Calculations on Pt2Mo-type MoNi2 with DFT-HSE06 yield an enthalpy of formation of 0.06 eV/atom.
Calculations on monoclinic UAs2O6 (No. 12) with r²SCAN+D3(BJ) yield an enthalpy of formation of -2.14 eV/atom.